formula & system & theory & remark & core-level Hf 4f7/2 binding-energy shift (relative to the substrate's own line) [eV] \\
\hline
OH-terminated m-HfO₂(1̄11) (terminal OH: 2.3 nm⁻², bridging OH: 2.3 nm⁻²) & surface Hf atom (bonded to 6 O, and to N of the adsorbate; 1.7 Å below the adsorbate-free surface's top heavy atom; one of 2 alike) beside intact adsorbed Zr(NMe2)4, adsorbed at a surface density of 0.76 × 10¹⁴ per cm² & HSE06 ΔSCF on r2SCAN+rVV10 geometries & its lab check passed, but had no case like this; at best metastable, as a reacted form is lower; less sure for a transition metal in a compound & -0.04 \\